Computed values

[PBE-D3] extra-framework Cu at the B site of FER zeolite containing 0 Ge: CO binding energy = 171 kJ/mol, N2 binding energy = 90.7 kJ/mol, CO2 binding energy = 41.3 kJ/mol, pore-limiting diameter (PLD) = 3.3 Å